Task: estimate the r²SCAN+D3(BJ)-ATM result for a neutral titanium vacancy (V_Ti) in 1T-TiSe2 (supercell of 27 atoms, under titanium-rich conditions).
Answer: ΔEf 6.4 eV

Q: What does SCAN give for a neutral interstitial carbon atom (C_i) in hexagonal Laves phase ZrAl2 (supercell of 36 atoms, under aluminum-rich conditions) (remark: doubtful: it includes the strain energy of another functional's geometry)?
A: The ΔEf is 1.7 eV.

Task: estimate the r²SCAN+D3(BJ) result for a neutral sulfur vacancy (V_S) (site 3 of 4) in ordered W0.5Mo0.5SSe (P1, #1) (24-atom cell, μi = μi(pure element)).
Answer: ΔEf 3.6 eV

Q: What does PET-MAD-S 1.6 (machine-learned potential) give for a neutral phosphorus vacancy (V_P) in BaIr2P2 (I4/mmm, #139) (25-atom cell, μi = μi(pure element))?
A: The ΔEf is 2.0 eV.

Task: estimate the r2SCAN result for a neutral germanium vacancy (V_Ge) (site 2 of 2) in Ge2PbC3 (P3m1, #156) (24-atom cell, μi = μi(pure element)).
Answer: ΔEf 3.9 eV

Q: What does MACE-MPA-0 (machine-learned potential) give for a neutral Cl vacancy (3-fold site) in Cs2NaCl3 (P-3m1) (24-atom cell, from the pure elements)?
A: The ΔEf is 3.8 eV.

Q: What does PBE give for a neutral O interstitial in B6P (R-3m) (28-atom cell, P-rich)?
A: The ΔEf is -0.6 eV.

Q: What does MACE-MPA-0 (machine-learned potential) give for a neutral arsenic-on-aluminum antisite defect (As_Al) (next to 1 As and 3 Sb) in ordered AlAs0.5Sb0.25P0.25 (R3m, #160) (32-atom cell, μi = μi(pure element))?
A: The ΔEf is 1.2 eV.